[HSE] Zr2TiMoC4 (R3m), substitutional P on the C site (next to 3 Mo and 3 Zr), 1 out of 16 (remark: doubtful: the cell, or its vacuum, may be too small for this result): substitution energy = -0.7 eV
[SCAN+rVV10] HfTi2SnS8 (P3m1), As substituting for S (site 6 of 8), 1 in 24 (remark: doubtful: it includes the strain energy of another functional's geometry): substitution energy = 2.4 eV
[SevenNet-l3i5+D3(BJ) (machine-learned potential)] HfZr2TiS8 (P1), substitutional Br on the S site (site 8 of 8), 1 out of 16: substitution energy = -0.2 eV
[SevenNet-0 (machine-learned potential)] lithium metaniobate (Pm), substitutional N on the O site (2-fold site), 1 out of 18: substitution energy = 4.7 eV
[r²SCAN] A15 wolfram, vanadium substitutional (12-fold site), 1 out of 32 (remark: doubtful: it includes the strain energy of another functional's geometry): substitution energy = -0.1 eV
[r²SCAN+SOC] TaNi3 (P63/mmc), substitutional Nb on the Ta site, 1 out of 6: substitution energy = 0.2 eV
[r²SCAN] Y2PdAg (Fm-3m), substitutional Zn on the Ag site, 1 out of 8: substitution energy = -0.1 eV
[HSE] Ta3ZnC2 (P63/mmc), substitutional B on the C site, 1 out of 16: substitution energy = 0.1 eV
[GGA-PBEsol] Ni2GaSi (P4/mmm), Zn substituting for Ni, 1 in 16: substitution energy = 2.2 eV
[SevenNet-l3i5 (machine-learned potential)] VPt2Se4Te2 (C2/m), substitutional Bi on the Te site, 1 out of 6 (remark: doubtful: it includes the strain energy of another functional's geometry): substitution energy = 0.2 eV
[PET-OMAD-S (machine-learned potential)] CdInSbSe (R3m), substitutional Zn on the Cd site, 1 out of 7: substitution energy = 0.1 eV
[GGA-PBEsol] Ba2LuTaO6 (Fm-3m), La substituting for Ba, 1 in 8 (remark: doubtful): substitution energy = 1.0 eV
[vdW-DF2] Y7Rh3 (P63mc), substitutional Lu on the Y site (site 1 of 3), 1 out of 28 (remark: doubtful: it includes the strain energy of another functional's geometry): substitution energy = 0.0 eV
[r²SCAN] distrontium copper trioxide (Immm), substitutional Gd on the Sr site, 1 out of 10 (remark: doubtful: it includes the strain energy of another functional's geometry): substitution energy = -1.8 eV
[GGA-PBEsol] RbKAuP (P21/m), Zn substituting for Au, 1 in 8 (remark: doubtful): substitution energy = 1.0 eV
[PET-OMat-S (machine-learned potential)] Sc3Te4 (Pbam), substitutional S on the Te site (4-fold site), 1 out of 16: substitution energy = -0.9 eV